Computed values

Within DFT-r2SCAN, Li7TaO6 (space group R3) is found to have a mh* (harmonic average over directions) of 1.207 m0.
Within DFT-PBE, In2GaAlO6 (space group P-6m2) is found to have a mh* (harmonic average over directions) of 1.918 m0.
Janus SnSSe (space group P3m1) was studied in r2SCAN+D3(BJ)-ATM, where its mh* (harmonic average over directions) equals 0.703 m0, its Hill-averaged shear modulus GH equals 20.16 GPa, its modulus of elasticity (Hill average) equals 49.99 GPa, its C11 equals 120.8 GPa and its C12 equals 32.39 GPa.
Within mBJ, SrCaSn2O6 (space group P4/mmm) (remark: doubtful) is found to have a mh* (harmonic average over directions) of 1.197 m0.
Mn2ZrTiO6 (space group R3) was studied in LAK (remark: doubtful), where its mh* (harmonic average over directions) equals 3.262 m0.
BaSr2Hf3O9 (space group P4/mmm) was studied in r2SCAN+rVV10 (remark: doubtful), where its mh* (harmonic average over directions) equals 1.280 m0.
Within DFT-PBE, CaHfO3 (space group Pm-3m) (constrained to the CaTiO3 lattice) (remark: doubtful) is found to have a mh* (harmonic average over directions) of 1.143 m0.
Within TPSS, Li2TaNbO6 (space group R-3) is found to have a mh* (harmonic average over directions) of 1.686 m0.
Within DFT-PBE, AuScI4 (space group C2/m) (remark: doubtful: the gap is so narrow that the bands may be inverted) is found to have a mh* (harmonic average over directions) of 0.584 m0.
Within DFT-r2SCAN, glaserite-type K3NaSe2O8 (space group P-3m1) (+3% uniaxial strain along [1-100], other dimensions held) (remark: doubtful) is found to have a mh* (harmonic average over directions) of 4.933 m0.
Within DFT-PBE, Li2ZrTeO6 (space group R3) (remark: doubtful) is found to have a mh* (harmonic average over directions) of 2.461 m0.
wurtzite BN (-1.6% biaxial strain parallel to (11-20)) was studied in GLLB-SC, where its mh* (harmonic average over directions) equals 0.699 m0.
TaNbO5 (space group P2_1/m) (-1.2% axial strain in the [010] direction) was studied in DFT-PBE, where its mh* (harmonic average over directions) equals 2.118 m0, its ΔE vs. the undeformed cell equals 2.245 meV per atom and its stress along the uniaxial loading direction (positive for tension) equals -4.088 GPa.
Within GFN1-xTB (tight binding), AgCuCl2 (space group P3m1) (+2.4% biaxial strain parallel to (0001)) (remark: doubtful) is found to have a mh* (harmonic average over directions) of 4.252 m0.
Ca3AsPO8 (space group R3m) (+2% axial strain in the [11-20] direction) was studied in DFT-PBE (remark: doubtful), where its mh* (harmonic average over directions) equals 2.721 m0.
SnGe3O8 (space group C2/m) was studied in DFT (LDA), where its mh* (harmonic average over directions) equals 1.297 m0.